Calculated properties

At the r2SCAN+rVV10 level, the clean ZrN(100) surface after uptake of 9.5 F atoms/nm² (0.84 nm² cell) (remark: a rebuilt layer, which a real surface needn't reach; its electronic state is in doubt) shows a broken backbonds per supercell of 5.
At the HSE06 on r2SCAN geometries level, a Zn atom (neighbours O at 1.86, 1.94, 2.19 and 2.26 Å; nearest metal Zn at 2.84 Å; 2.59 Å from the defect) at interstitial H (charge +1; as a hydroxyl; nearest metals Zn at 2.5 Å, Ga at 2.5 Å, Zn at 2.5 Å, Zn at 2.6 Å and Zn at 2.7 Å) in gallium zinc oxide (amorphous, 1 Ga per 5 Zn) (remark: such values missed their lab check; a learned potential made the glass) shows a ⁶⁷Zn quadrupolar coupling constant C_Q of -40.1 MHz and a quadrupolar asymmetry parameter ηQ of 0.80.
At the DFT-r2SCAN level, an In atom (neighbours O at 2.06, 2.06, 2.19 and 2.22 Å; H at 1.85 and 2.37 Å; nearest metal In at 3.12 Å; 1.85 Å from the defect) at an O vacancy holding two H (charge 0; as two H on metals; the missing O was bonded to 1 In, 1 Ga and 1 Zn; nearest metals Ga at 1.7 Å, Zn at 2.1 Å, In at 2.2 Å, Zn at 3.4 Å and Ga at 3.5 Å) in amorphous InGaZnO_x (In/Ga/Zn molar ratio 2/1/2) (remark: such values missed their lab check, which had only other elements; a learned potential made the glass) shows a ¹¹⁵In NQCC (C_Q) of 388 MHz and a quadrupolar asymmetry parameter ηQ of 0.48.
At the binary-encounter-Bethe (BEB) theory on Hartree-Fock orbitals with an ωB97M-V threshold level, gaseous SbO2 (name: antimony dioxide) (remark: not checked against measurements) shows a rate coefficient for ionization by electron impact (Maxwell–Boltzmann distribution, k_BT_e = 2 eV) of 2e-16 m³/s, a rate coefficient for ionization by electron impact (Maxwell–Boltzmann distribution, k_BT_e = 3 eV) of 1.6e-15 m³/s, a rate coefficient for ionization by electron impact (Maxwell–Boltzmann distribution, k_BT_e = 5 eV) of 1e-14 m³/s and a rate coefficient for ionization by electron impact (Maxwell–Boltzmann distribution, k_BT_e = 10 eV) of 5.1e-14 m³/s.